{"formula": "aluminum nitride", "sg": "P6_3mc", "case": "ordered substitutional alloy with Sc occupying 1/4 of the Al sites, wurtzite phase, neutral P3m1 Al3ScN4 cell with complete (0001) layers of Sc, sheared on the (10-10) plane in the [-12-10] direction, remaining stresses relaxed to zero", "xc": "RPBE", "remark": "not checked against measurements; earlier instabilities weren't tested", "ideal shear strength (first peak of the true stress) [GPa]": 12.9, "engineering shear strain at the peak stress [%]": 21, "change in the ideal shear strength from the pure host's [%]": -28.5}
{"formula": "silicon", "sg": "Fd-3m", "case": "ordered substitutional alloy with C occupying 1/8 of the Si sites, neutral Si7C supercell, space group P-43m, (111)[11-2] shear, all other stress components relaxed", "xc": "r2SCAN meta-GGA", "remark": "not checked against measurements; earlier instabilities weren't tested", "ideal shear strength (first peak of the true stress) [GPa]": 8.78, "engineering shear strain at the peak stress [%]": 26.5, "change in the ideal shear strength from the pure host's [%]": -7.2}
{"formula": "germanium", "sg": "Fd-3m", "case": "pure shear stress on the (110) plane in the [001] direction", "xc": "RPBE", "remark": "the same calculation in r2SCAN missed its lab check", "ideal shear strength (first peak of the true stress) [GPa]": 9.43}